Calculated properties

[LAK on r²SCAN geometries] low-density amorphous InGaZnO₄ (4.75 g/cm³), Zn atom (neighbours O at 1.81, 1.86 and 2.03 Å; nearest metal In at 3.13 Å; 2.93 Å from the defect) at an O vacancy (charge +2; the missing O was bonded to 2 In, 1 Ga and 1 Zn; nearest metals Ga at 2.1 Å, In at 2.2 Å, In at 2.7 Å, Zn at 2.9 Å and Ga at 3.1 Å) (remark: such values missed their lab check; a learned potential made the glass; includes a lasting rearrangement of the glass; the sign means little, as η is near 1): C_Q(⁶⁷Zn) = 48.6 MHz, quadrupole asymmetry parameter η = 0.93
[LAK on r²SCAN geometries] amorphous In-Zn-O with In:Zn = 1:3, Zn atom (bonded to 5 O at 2.08 to 2.17 Å), quenched sample no. 3, free of defects (remark: such values missed their lab check; a learned potential made the glass): C_Q(⁶⁷Zn) = 20.9 MHz
[HSE06 on r²SCAN geometries] amorphous In-Ga-Zn oxide (In:Ga:Zn = 1:2:1), Zn atom (neighbours O at 1.91, 1.95 and 2.00 Å; H at 1.70 Å; nearest metal Ga at 2.85 Å; 1.7 Å from the defect) at an O vacancy holding one H (charge +1; as H on metal; the missing O was bonded to 1 Ga and 3 Zn; nearest metals Zn at 1.7 Å, Zn at 1.9 Å, Zn at 2.1 Å, Ga at 2.7 Å and In at 3.5 Å) (remark: such values missed their lab check; a learned potential made the glass): C_Q(⁶⁷Zn) = 19.5 MHz, quadrupole asymmetry parameter η = 0.87
[LAK on r²SCAN geometries] a-In–Ga–Zn–O with cation ratio In:Ga:Zn = 1:1:2, Zn atom (bonded to 5 O at 2.01 to 2.13 Å), quenched sample no. 4, free of defects (remark: such values missed their lab check; a learned potential made the glass): C_Q(⁶⁷Zn) = 24.2 MHz
[DFT (r2SCAN)] a-In–Ga–Zn–O with cation ratio In:Ga:Zn = 5:1:6, Zn atom (bonded to 4 O and 1 H; to 4 O without the defect; 1.80 Å from the defect) at interstitial H (charge -1; as H on metal; nearest metals Zn at 1.7 Å, Zn at 1.8 Å, Zn at 2.7 Å, Zn at 3.1 Å and Zn at 3.2 Å) (remark: such values missed their lab check; a learned potential made the glass; usually not the lowest form at this charge): C_Q(⁶⁷Zn) = 12.8 MHz, quadrupole asymmetry parameter η = 0.54
[LAK on r²SCAN geometries] amorphous In-Ga-Zn oxide (In:Ga:Zn = 2:1:1), Zn atom (bonded to 4 O; 3.72 Å from the defect) at interstitial H (charge -1; as a hydroxyl; nearest metals Ga at 2.4 Å, Ga at 2.7 Å, In at 2.7 Å, Ga at 2.8 Å and Ga at 3.1 Å) (remark: such values missed their lab check; a learned potential made the glass; the structure isn't a minimum in HSE06; it may ionize in a larger cell; metals trap two of the electrons, and in HSE06 such forms are almost never as stable as charge +1): C_Q(⁶⁷Zn) = -14.5 MHz